Simulation summary

formula, symmetry, system, functional, remark, result
adsorbate-free Mo(110), -, "Cl atom (bonded to 3 Mo of the surface; one of 2 alike) of reacted TiCl4 (split into Cl2Ti (on Mo) and 2 × Cl (on Mo)), coverage 0.89 per nm²", RPBE ΔSCF on r2SCAN+rVV10 geometries, not checked against measurements; other products may be lower, "core-level Cl 2p3/2 binding-energy shift (relative to Cl bonded to Ti in gaseous TiCl4, after adding the adsorbate-free surface's work function) -1.98 eV"
glassy InGaZnO4, -, "Ga atom (bonded to 4 O; 2.81 Å from the defect) at an O vacancy holding two H (charge 0; as two H on metals; the missing O was bonded to 2 In and 1 Ga; nearest metals In at 2.0 Å, Ga at 2.0 Å, In at 2.9 Å, Ga at 3.6 Å and Ga at 3.9 Å)", HSE06 on r2SCAN geometries, such values missed their lab check; a learned potential made the glass; includes a lasting rearrangement of the glass, quadrupole coupling C_Q of ⁷¹Ga -8.7 MHz
α-quartz SiO2, P3_221, "interstitial C atom, net spin 1 μB at charge -1 and 0 μB at charge -2", r²SCAN, this method missed its lab check, transition level above valence band (-1/-2) 6.01 eV; transition level below conduction band (-1/-2) 0.60 eV
rutile GeO2, -, Mo at the Ge position, r²SCAN, -, "distance from the Mo atom to its nearest neighbour, O (charge +2) 1.89 Å; displacement of the Mo atom from the lattice site (charge +2) 0.00 Å; distance from the Mo atom to its nearest neighbour, O (charge +1) 1.93 Å; displacement of the Mo atom from the lattice site (charge +1) 0.00 Å; distance from the Mo atom to its nearest neighbour, O (charge 0) 1.97 Å; displacement of the Mo atom from the lattice site (charge 0) 0.00 Å"
gaseous mmp, -, name: 1-methoxy-2-methyl-2-propoxyl radical, PBE0-D3(BJ)//ωB97X-D3(BJ), this method's mean absolute error is over its lab check's limit, adiabatic electron affinity 1.79 eV
one Rh adatom on F/Si(100)-(2×1) with F–Si–Si–F dimers, -, including any reaction with the surface, rev-vdW-DF2, "the same calculation in r2SCAN+rVV10 missed its lab check; an atom lies within the surface; it reacts with the surface, and a lower structure may well be missing", binding energy against the free atom (positive if bound) 5.23 eV
reaction Ni(Me-amd)* → Ni* + Me-amd* on Ni-terminated δ-Ni2Si(100) (axes b < a < c), -, "Me-amd: N,N'-dimethylacetamidinate", optB88-vdW//rev-vdW-DF2, this method puts whole depositions too far uphill, reaction energy (each species adsorbed separately) 0.05 eV
Sm-doped polar orthorhombic ZrO2 (Pca2₁) with Sm on 6.25% of cation sites and charge-compensating vacancies on 1.56% of O sites, -, "stress-free, one quasi-random Zr30Sm2O63 cell, uniform polarization reversal with the polar and spacer layers swapping roles", GGA-PBEsol, the same calculation in r2SCAN+rVV10 missed its lab check; real films switch at far lower fields, intrinsic coercive field from the path's steepest slope (forward) 7.7 MV/cm; intrinsic coercive field from the path's steepest slope (backward) 4.5 MV/cm